{"formula": "(101) surface of α-cristobalite SiO2 with 4.9 Q³ silanols/nm²", "case": "band of the antisymmetric C-H stretch of CH3 bonded to C (6 modes per cell) at the reacting site after the step O-H* + Hf(OEt)4 → O-Hf(OEt)3* + EtOH, 1.6 nm² surface cell", "xc": "rev-vdW-DF2", "remark": "such values missed their lab check in r2SCAN+rVV10; the product may have lower forms", "harmonic wavenumber (intensity-weighted mean) [cm-1]": 3012}
{"formula": "indium(III) phosphide", "sg": "P6_3mc", "case": "wurtzite phase, under pure shear stress on the (0001) plane in the [1-100] direction", "xc": "DFT (r2SCAN)", "remark": "not checked against measurements", "engineering shear strain at the peak stress [%]": 31.5}
{"formula": "zinc blende boron monoarsenide", "case": "As–H complex (As_B–H_i), charge -1, C3v symmetry, local vibrational mode: the 2nd highest of 2, a bend or wag of H across its bond to As, 2-fold degenerate", "xc": "RPBE at r2SCAN's lattice", "harmonic wavenumber (64-site cell, one k-point) [cm-1]": 935}
{"formula": "amorphous Ga-Zn oxide (Ga:Zn = 1:1)", "case": "Zn atom (bonded to 4 O; 3.02 Å from the defect) at interstitial H (charge +1; as a hydroxyl; nearest metals Zn at 2.4 Å, Zn at 2.5 Å, Zn at 2.5 Å, Ga at 3.0 Å and Zn at 3.0 Å)", "xc": "LAK on r2SCAN geometries", "remark": "such values missed their lab check; a learned potential made the glass", "quadrupole coupling C_Q of ⁶⁷Zn [MHz]": 23.5}
{"formula": "Cu(P(CH3)3)(acac) adsorbed on Al-terminated θ-CuAl2(001) precovered with 1.6 acac per nm²", "case": "1.83 nm² cell, acac: acetylacetonate", "xc": "rev-vdW-DF2", "remark": "this method missed its lab check on clean surfaces; the surface itself rearranges; an adsorbed state may be short-lived; it may split as it lands; a bond is so stretched that an adsorbate may be little more than its pieces", "change in adsorption energy from the clean surface (positive if weaker) [eV]": 0.02}
{"formula": "diamond-cubic germanium", "case": "Mg substitutional (MgGe), at the measured lattice, charge -1, spin 1/2, about Cs symmetry, nucleus: Ge with 4 Ge at 2.42 to 2.45 Å, 2.42 Å from the atom with the most spin", "xc": "DD-PBE0 on HSE06 geometries", "remark": "not fully relaxed; probably depends on the cell's size; sensitive to the k-mesh", "net spin on the atom (in its Voronoi cell) [electrons]": 0.012}
{"formula": "cleavage of the Al–N bond by aqueous OH⁻ in the Al(NH2)2(NH3)-NHAl(NH2)2(NH3) cluster model of AlN", "case": "extra explicit H2O: 3, etchant: 1 mol/L, reaction type: hydrolysis", "xc": "LC-ωPBE-D3(BJ)/SMD//B3LYP-D4", "remark": "this method missed its lab check; the change with temperature is unreliable; a structure keeps a stray imaginary mode; the metal has fewer neighbors than in many solids, so may react far more easily than its film; the metal may hold too few waters; ωB97M-V's barriers on metals are below measured ones; forms with a further bridge, which can be much lower, were left out", "log10 of the Eyring rate per bond in s⁻¹ (80 °C, 1 mol/L of etchant)": 7.1}
{"formula": "a single Al adatom on Mg(0001)", "xc": "DFT (PBEsol)", "remark": "the same calculation in r2SCAN+rVV10 missed its lab check on barriers", "hopping diffusion barrier in the easiest direction [eV]": 0.016, "barrier for exchange with a surface atom [eV]": 0.493}
{"formula": "the reaction Ir(C2H4)2(Cp)* → Ir(C2H4)2* + (Cp)* on Ir(111) precovered with 5.0 O per nm²", "case": "1.61 nm² cell", "xc": "optB88-vdW//rev-vdW-DF2", "remark": "the same calculation in rev-vdW-DF2 missed its lab check on clean surfaces' barriers; the saddle is mainly another motion than the bond's breaking", "activation barrier from the adsorbed reactant [eV]": 1.09}
{"formula": "Cl transfer from adsorbed SiClCH3 to the Mo/Si-terminated tetragonal MoSi2(110) surface to give SiCH3* and Cl*", "xc": "r2SCAN+rVV10//rev-vdW-DF2", "remark": "not checked against measurements", "reaction energy (each species adsorbed separately) [eV]": -0.29}
{"formula": "amorphous Ga-Zn-O with Ga:Zn = 2:1", "case": "Ga atom (bonded to 4 O at 1.85 to 1.89 Å), undefected host, quenched structure no. 6", "xc": "DFT (r2SCAN)", "remark": "such values missed their lab check; a learned potential made the glass", "quadrupole coupling C_Q of ⁷¹Ga [MHz]": 12.7, "field-gradient asymmetry η": 0.51}
{"formula": "a single Zr adatom at a B step (with a triangular microfacet) of Ru(0001)", "xc": "RPBE", "energy at the step's foot relative to the terrace [eV]": -0.589}
{"formula": "amorphous InGaZnO4 with a low mass density of 5.24 g cm⁻³", "case": "H atom (neighbours Ga at 1.61 Å (which has 3 O); nearest O at 2.77 and 2.77 Å) at an O vacancy holding one H (charge 0; as H on metal; the missing O was bonded to 2 In and 1 Ga; nearest metals Ga at 1.9 Å, In at 2.3 Å, In at 2.4 Å, In at 2.9 Å and Ga at 3.2 Å)", "xc": "LAK on r2SCAN geometries", "remark": "a learned potential made the glass; this form is never the stable one in HSE06", "net s spin on the atom (in its PAW sphere) [electrons]": 0.010}
{"formula": "Si–N bond-breaking reaction between OH⁻ and SiF2-NH in the Si3N4 model ring SiF2NH(SiH2NH)3 under aqueous conditions", "case": "explicit solvation by 3 further H2O, 1 mol/L etchant, second pathway other than the lowest identified, proceeding associatively", "xc": "LC-ωPBE-D3(BJ)/SMD//B3LYP-D4", "remark": "this method missed its lab check; ωB97M-V's Si-N barriers are far below those from measured etch rates", "Gibbs energy barrier at 25 °C (largest rise from the reactants or any minimum reached first) [kJ/mol]": 60.8}
{"formula": "alpha-aluminium oxide", "sg": "R-3c", "case": "Si-for-Al substitution (SiAl), overall spin moment 1 μB when the defect charge is -2, 0 μB when it is -3", "xc": "HISS", "remark": "one vibration describes it poorly; such values missed their lab check", "Huang Rhys factor (charge -2, from the geometry of charge -3)": 59, "effective phonon energy (charge -2, along the -2/-3 configuration coordinate) [meV]": 43, "Huang Rhys factor (charge -3, from the geometry of charge -2)": 44, "effective phonon energy (charge -3, along the -2/-3 configuration coordinate) [meV]": 39, "emission width at 0 K (hole capture at charge -3) [eV]": 0.60}
{"formula": "4H-SiC", "sg": "P63mc", "case": "interstitial Ti, 4H polytype, charge +2, 2 unpaired electrons, no free-carrier scattering, averaged over directions", "xc": "HSE06 (partly with r2SCAN force constants) + T-matrix and Boltzmann transport", "remark": "the same calculation in r2SCAN missed its lab check on dopants that give free carriers; the defect's scattering is probably a little low; leaves out scattering by the defect's spin or reorientation; from a small supercell, whose images affect the defect strongly", "threshold defect concentration (lowering the lattice thermal conductivity at 300 K by 10%) [cm⁻³]": 6.1e+18, "threshold defect concentration (lowering the lattice thermal conductivity at 300 K by 50%) [cm⁻³]": 9.5e+19}
{"formula": "bare W(110)", "case": "one impact of a neutral 50 eV Ar atom, incident at 75° from the normal, on a line that passes 1.83 Å from W at the top and 1.43 Å from W at the top, slab at 0 K", "xc": "r2SCAN molecular dynamics", "remark": "one trajectory, not a mean", "exit angle of the reflected Ar (from the normal) [degrees]": 74, "scattering angle of the reflected Ar (from its incident direction) [degrees]": 31}
{"formula": "one N atom on free-standing monolayer 1H-MoS2 with two S vacancies, one in each face and as close as they can be", "case": "landing-site geometry", "xc": "r2SCAN+rVV10", "harmonic wavenumber of the guest with the sheet held still (highest mode) [cm-1]": 681, "harmonic wavenumber of the guest with the sheet held still (2nd highest mode) [cm-1]": 676, "harmonic wavenumber of the guest with the sheet held still (3rd highest mode) [cm-1]": 437}
{"formula": "monoclinic HfO2(-111) hydroxylated to 2.3 bridged and 2.3 terminal OH groups/nm²", "case": "C atom (in C4H12N2Sb; bonded to 3 H and N; 1.1 Å above the adsorbate-free surface's top heavy atom; one of 3 alike) of the adsorbed product of the step O-H* + Sb(NMe2)3 → O-Sb(NMe2)2* + HNMe2, surface coverage 0.76 nm⁻²", "xc": "r2SCAN on r2SCAN+rVV10 geometries", "remark": "the product may have lower forms", "Bader charge of C (ground state) [e]": 0.27, "range of the initial-state C 1s shifts over the like atoms (highest less lowest) [eV]": 0.07}
{"formula": "bare θ-TaN(0001), ending in Ta", "case": "ordered monolayer of the thiol C12H26S (R-SH → RS* + ½ H2, R = dodecyl), 5.38 molecules per nm², 2 per cell", "xc": "rev-vdW-DF2", "remark": "not checked against measurements", "work function of the uncoated surface [eV]": 5.29}
{"formula": "bare RuAl(110)", "case": "N atom (in C8H24N4Ta; bonded to 2 C and Ta; N-C 1.45 to 1.46 Å, N-Ta 2.01 Å) of reacted Ta(NMe2)5 (split into C8H24N4Ta (on Al and Ru), C2H5N (on Al and Ru) and H (on Ru)), coverage 1.00 per nm²", "xc": "r2SCAN ΔSCF on r2SCAN+rVV10 geometries", "remark": "not checked against measurements; other products may be lower", "core-level N 1s binding-energy shift (relative to N bonded to 2 C and Ta in gaseous Ta(NMe2)5, a mean over 5 such atoms, after adding the adsorbate-free surface's work function) [eV]": 0.25, "initial-state part of the N 1s shift (relative to N bonded to 2 C and Ta in gaseous Ta(NMe2)5, a mean over 5 such atoms, after adding the adsorbate-free surface's work function) [eV]": 2.11, "final-state (screening) part of the N 1s shift (relative to N bonded to 2 C and Ta in gaseous Ta(NMe2)5, a mean over 5 such atoms, after adding the adsorbate-free surface's work function) [eV]": -1.86}
{"formula": "a-InGaZnO (In:Ga:Zn = 3:1:1)", "case": "O atom (neighbours Ga at 1.90 Å (which has 4 O), In at 2.09 Å (5 O), In at 2.22 Å (6 O), In at 2.43 Å (6 O); 2.0 Å from the defect) at an O vacancy (charge +2; the missing O was bonded to 2 In and 1 Ga; nearest metals Ga at 1.7 Å, In at 2.1 Å, In at 2.3 Å, In at 3.2 Å and Ga at 3.3 Å)", "xc": "HSE06 on r2SCAN geometries", "remark": "such values missed their lab check; a learned potential made the glass", "quadrupole coupling C_Q of ¹⁷O [MHz]": 2.91, "field-gradient asymmetry η": 0.54}
{"formula": "C_Si defect near the SiO2/4H-SiC interface, polar-face model 3", "case": "6.4 Å into the 4H-SiC from interface 2, the C face, (000-1), of 4H-SiC against SiO2, at a site bonded to 4 C, Fermi level at the VBM of 4H-SiC, against graphite and Si", "xc": "DFT (r2SCAN)", "remark": "one site in one model; not checked against measurements", "formation energy (charge 0) [eV]": 4.01}
{"formula": "a-InGaZnO (In:Ga:Zn = 1:4:1)", "case": "O atom (bonded to 2 In and 1 Ga; 2.92 Å from the defect) at an O vacancy holding one H (charge +1; as H on metal; the missing O was bonded to 1 In and 2 Ga; nearest metals Ga at 2.0 Å, In at 2.1 Å, Ga at 2.2 Å, Ga at 3.1 Å and In at 3.6 Å)", "xc": "LAK on r2SCAN geometries", "remark": "such values missed their lab check; a learned potential made the glass", "quadrupole coupling C_Q of ¹⁷O [MHz]": 4.33}
{"formula": "cubic gallium(III) arsenide", "case": "interstitial Fe atom (Fe_i), charge +1, spin 3/2, about C3v symmetry, nucleus: As with 4 Ga at 2.39 to 2.46 Å, 5.01 Å from the atom with the most spin", "xc": "PBEsol on HSE06 geometries", "quadrupole coupling eQVzz/h of ⁷⁵As [MHz]": 38.6, "net spin on the atom (in its Voronoi cell) [electrons]": 0.015}
{"formula": "inverse spinel Zn2SnO4", "sg": "P4_122, No. 91", "case": "Re atom occupying a Sn lattice site", "xc": "hybrid DFT (HSE06)", "distance from the Re atom to its nearest neighbour, O (charge 0) [Å]": 2.00, "displacement of the Re atom from the lattice site (charge 0) [Å]": 0.03}
{"formula": "bromellite (beryllia)", "case": "diffusion of interstitial Ar, path: the lowest for long-range travel, charge 0", "xc": "DFT (r2SCAN)", "remark": "a rival form or path lies close; not checked against measurements", "migration volume (positive if pressure raises the barrier) [Å³]": -0.7, "slope of the migration barrier with tensile biaxial strain in the (001) plane [meV/%]": -279, "slope of the migration barrier with tensile strain under uniaxial stress along [100] (minimum over orientations) [meV/%]": -161, "slope of the migration barrier with tensile strain under uniaxial stress along [100] (maximum over orientations) [meV/%]": 7}
{"formula": "(100)-oriented Si0.5Ge0.5 (2×1 reconstruction, starting termination of one H per dimer atom, subsequent HCl uptake of 3.3 nm⁻²)", "case": "recoil ejection of GeHSiCl3 from the surface, collective outward surface-normal recoil of 9.963 eV on GeHSiCl3, 1 Ge-Ge and 1 Ge-Si substrate bonds, Ge 3.46 Å below the highest atom, 1.22 nm² cell, 0 K, one trajectory", "xc": "r2SCAN molecular dynamics", "kinetic energy of the GeHSiCl3 along the normal (at 178.99 fs) [eV]": 1.49}
{"formula": "(111) face of bare aluminum", "case": "ordered monolayer of the phosphonic acid C4H11O3P (R-PO(OH)2 → RPO3* + H2, R = butyl), packing density 4.84 molecules/nm², 1 per supercell", "xc": "r2SCAN+rVV10 on rev-vdW-DF2 geometries", "remark": "this kind of calculation missed its lab check; such changes were mostly too negative; a thicker slab binds a little more weakly; the molecules pull a cation off the surface, and may etch it", "change in work function on coating [eV]": -1.92}
{"formula": "bare MgO(100) surface", "case": "surface Mg atom (bonded to 5 O, and to F of the adsorbate; 0.1 Å above the adsorbate-free surface's top heavy atom) beside reacted NF3 (split into FN (on Mg and O) and 2 × F (on Mg)), surface coverage 0.71 nm⁻²", "xc": "r2SCAN ΔSCF on r2SCAN+rVV10 geometries", "remark": "its lab check passed, but had no case like this; its calibration, in a metal, may not carry over; other products may be lower", "core-level Mg 2p3/2 binding energy (from the vacuum level of the adsorbate-free surface, calibrated to one measured line) [eV]": 54.13}
{"formula": "the reaction AlH3(N(CH3)3)* → AlH2(N(CH3)3)* + H* on Mo(110) precovered with 2.3 (Cp) per nm²", "case": "1.75 nm² cell", "xc": "optB88-vdW//rev-vdW-DF2", "remark": "the same calculation in rev-vdW-DF2 missed its lab check on clean surfaces' barriers; it may split as it lands", "activation barrier from the adsorbed reactant [eV]": 0.15}
{"formula": "gas-phase dissociative electron attachment e⁻ + GaCl2(hfac) → GaCl(hfac)⁻ + Cl", "case": "hfac: hexafluoroacetylacetonato", "xc": "ωB97M-V//ωB97X-D3(BJ)", "remark": "not checked against measurements", "thermochemical threshold energy at 0 K [eV]": 1.15}